Computed values

With transition-state theory on HSE06-D3(BJ)//r²SCAN+rVV10 with a ωB97M-V cluster correction, we obtain for the etch step (*O)2SiF2 + CF2(g) → (*O)SiF2-CF2-*O (CF2 inserting into the Si-O back bond; once the site has reacted with 1 HF) on amorphous SiO2 slab carrying 4.1 F atoms per nm² of surface (site with one Si having initial d(Si–F) = 1.56, 1.57 Å and d(Si–O) = 1.60, 1.60 Å, breaking the 1.60 Å bond, cell area 1.45 nm²) (remark: r2SCAN+rVV10 missed its lab check on barriers; one patch of a glass that a learned potential made; one site of one small amorphous model; the surface is metastable, as it has a lower form) a log10 of the forward rate per vacant site (s⁻¹) from the gas at a reactant partial pressure of 1 Torr and 25 °C of -10.4, a log10 of the forward rate per vacant site (s⁻¹) from the gas at a reactant partial pressure of 1 Torr and 250 °C of -5.6, a log10 of the forward rate per vacant site (s⁻¹) from the gas at a reactant partial pressure of 1 Torr and 600 °C of -2.8, a log10 of the forward rate constant (s⁻¹) at 25 °C, starting from the adsorbed reactant of -3.6 and a log10 of the forward rate constant (s⁻¹) at 250 °C, starting from the adsorbed reactant of 2.4.